{"formula": "CuHgSeBr", "sg": "Pmma, orthorhombic", "case": "In at the Hg position (In_Hg) (site 2 of 2), 1 in 8", "xc": "HSE06 hybrid DFT", "theoretical widest DOS gap near the Fermi level E_F [eV]": 1.137, "theoretical electronic gap between occupied and empty levels [eV]": 0.000}